Simulation summary

am-InGaZnO4, In atom (bonded to 4 O and 1 H; to 6 O without the defect; 1.91 Å from the defect) at an O vacancy holding one H (charge -1; as H on metal; the missing O was bonded to 3 In and 1 Zn; nearest metals In at 2.1 Å, Zn at 2.3 Å, In at 2.5 Å, In at 2.8 Å and Ga at 3.0 Å) by HSE06 on r²SCAN geometries (remark: such values missed their lab check, which had only other elements; a learned potential made the glass; it may ionize in a larger cell; metals trap two of the electrons, and in HSE06 such forms are almost never as stable as charge +1; includes a lasting rearrangement of the glass; the sign means little, as η is near 1) → ¹¹⁵In NQCC (C_Q) -257 MHz